Computed values

Task: estimate the PBE0-D3(BJ)/SMD//B3LYP-D4 result for aqueous germanium–germanium bond oxidation in the Ge(GeH₃)₂(OH)–GeH₃ cluster model of Ge with peracetic acid as the oxidant (3 further explicit waters, etchant at 1 mol/L, one-step oxidation) (remark: this method missed its lab check).
Answer: Gibbs energy change ΔG for forming the prereaction complex from the separated reactants at 25 °C 12.7 kJ/mol, Gibbs energy of the transition state relative to the separated reactants (3 Ge-O bonds form, Ge-Ge breaks and O-O breaks, 25 °C) 113.4 kJ/mol and ΔG of the product complex vs. separated reactants (25 °C) -347.4 kJ/mol

Task: estimate the HSE06 at r2SCAN's lattice result for a nearest-neighbor Hf_Si–O_N pair in β-N₄Si₃ (charge -3, C1 but nearly Cs symmetry, atom: the defect's O, with 1 Si and 1 Hf as neighbours).
Answer: largest wavenumber from the one-atom partial Hessian (rest of the lattice frozen) 826 cm⁻¹

Task: estimate the r2SCAN+rVV10 result for W(CO)₆/AlN(0001) with NH₂ and NH₃ on the top-layer Al atoms in a 3:1 ratio (coverage 1.00 per nm², intact) (remark: the slab has an unscreened polarization field).
Answer: surface deformation energy 0.01 eV, adsorbate preparation energy 0.01 eV, interaction energy (E_int) of the distorted fragments, adsorbate and surface -0.50 eV and ΔEc,nl on adsorption (nonlocal dispersion term) -0.35 eV

Task: estimate the LAK on r2SCAN geometries result for an In atom (with a share of the trapped electrons; neighbours O at 2.14, 2.21, 2.30 and 2.42 Å; nearest metal Zn at 2.61 Å; 4.13 Å from the defect) at an O vacancy holding one H (charge -1; as H on metal; the missing O was bonded to 1 Ga and 2 Zn; nearest metals Ga at 1.6 Å, Zn at 2.4 Å, Zn at 2.8 Å, Zn at 3.3 Å and Ga at 3.3 Å) in low-density amorphous InGaZnO₄ (5.53 g/cm³) (remark: such values missed their lab check, which had only other elements; a learned potential made the glass; metals trap two of the electrons, and in HSE06 such forms are almost never as stable as charge +1).
Answer: C_Q(¹¹⁵In) -255 MHz and asymmetry parameter η of the electric field gradient tensor 0.06

Q: What does DFT (r2SCAN) give for Cl_P in zinc-blende GaP (charge +2)?
A: The Cl displacement from the ideal lattice site is 0.00 Å.

Task: estimate the ωB97X-D3(BJ) result for the product complex of the gas-phase reaction Si(CH3)3(NHSi(CH3)3) + Si(OH)3(Si(OH)3) → Si(CH3)3(Si(OH)3) + Si(CH3)3(NHSi(OH)3) (singlet; second reactant: a molecular model of an oxygen vacancy, which is an Si-Si bond; surface modeled: silica).
Answer: separation of the silicon and nitrogen atoms between which the reaction forms a bond 1.70 Å and Si-N Mayer bond order (bond formed by the reaction) 1.17

Q: What does PBE0-D3(BJ)/SMD//B3LYP-D4 with no outer waters give for the aqueous conversion of [Co(C3H4N2)2(H2O)4]²⁺ (octahedral, quartet, ligand bound by 2 ring N, protonated at ring N ×2) to [Co(C3H4N2)2(H2O)2]²⁺ (tetrahedral, quartet, ligand bound by 2 ring N, protonated at ring N ×2) (balanced by liquid water; ligand, in any protonation state: imidazole) (remark: not checked against measurements)?
A: The standard ΔG at 25 °C is 12.5 kJ/mol.

Task: estimate the r2SCAN + SOC + a Boltzmann size-effect model result for InLi₂Pd [F-43m] (averaged over orientations, single crystal with fully diffuse surfaces) (remark: not checked against measurements; its bulk resistivity comes from a calculation that missed its lab check).
Answer: square-wire resistivity at 295 K and 5 nm linewidth 25.9 μΩ cm, square-wire resistivity at 295 K and 10 nm linewidth 17.1 μΩ cm, square-wire resistivity at 295 K and 20 nm linewidth 12.6 μΩ cm and square-wire resistivity at 295 K and 50 nm linewidth 9.96 μΩ cm

Task: estimate the PBE0-D3(BJ)//ωB97X-D3(BJ) result for the gas-phase dissociative ionization e⁻ + AlH(NEtMe2) → Al(NEtMe2)⁺ + H + 2 e⁻ (remark: not checked against measurements).
Answer: Eth (thermochemical, 0 K) 7.60 eV

Q: What does DFT-PBEsol give for AlAs [F-43m] (in tension along [100], other stresses relaxed)?
A: The true stress σ at a tensile strain of 30% is 22.3 GPa, the true stress σ at a tensile strain of 32.5% is 22.3 GPa and the true stress σ at a tensile strain of 35% is 20.7 GPa.

Task: estimate the HISS result for an N DB with three Ga back bonds near the SiO₂/Al₀.₂₅Ga₀.₇₅N interfaces on the polar faces (0.9 Å into the Al0.25Ga0.75N from interface 2, the N face, (000-1), of Al0.25Ga0.75N against SiO2, total charge +1, reaction: N-H + H on an anion → bare N + H2) (remark: one path at one site in one model; a lower spin state wasn't relaxed; not checked against measurements).
Answer: activation energy of the forward reaction 6.52 eV

Task: estimate the rev-vdW-DF2 result for Zn(C2H5)(acac) adsorbed on Ni(111) (acac: acetylacetonate) (remark: this method missed its lab check; some starts fell apart, so it may be short-lived).
Answer: adsorption energy ΔE_ads (exothermic negative) -1.96 eV and formation energy (reference phases: Zn(s), CH₄(g), H₂O(g), H₂(g)) 5.00 eV

Task: estimate the HSE06 on r2SCAN geometries result for an In atom (bonded to 6 O at 2.14 to 2.23 Å) in amorphous mixed oxide of indium, gallium and zinc in the atomic proportions 3:1:2 (defect-free, quenched sample 7) (remark: such values missed their lab check, which had only other elements; a learned potential made the glass; the sign means little, as η is near 1).
Answer: C_Q(¹¹⁵In) -118 MHz

Task: estimate the r2SCAN + T-matrix and Boltzmann transport result for Nb_Zn in wurtzite OZn (charge +3, no free-carrier scattering, 1e20 defects/cm³, 300 K, relaxation-time approximation) (remark: this method missed its lab check on dopants that give free carriers; the defect's scattering is probably a little low; the change in the bonds probably reaches beyond the atoms calculated).
Answer: frequency at which the cumulative κL reaches 50% of its total 1.8 THz and phonon mean free path ℓ at which the normalised accumulated κ is 50% 80 nm

Task: estimate the RPBE result for Cu₂Sc [I4/mmm] (remark: not checked against measurements).
Answer: spin-summed Fermi surface area 21.6 Å⁻², Fermi velocity averaged over the Fermi surface 5.83 ×10⁵ m/s and density of states at the Fermi level 0.414 states/(eV atom)

Task: estimate the r2SCAN+rVV10 result for Pca2₁ Hf₀.₅Zr₀.₅O₂ with 6.25% Ce on the cation sites ((111) film at +3% biaxial strain, one quasi-random Hf15Zr15Ce2O64 cell, lowest unconstrained path found for polarization reversal in 32 formula units).
Answer: cell volume per cation at the saddle point 34.82 Å³ and computed bandgap energy (at the transition state) 2.41 eV